Simulation summary

Ag(111) on LiCl(110) (rock salt structure) by r2SCAN+rVV10 -> spacing 2.76 Å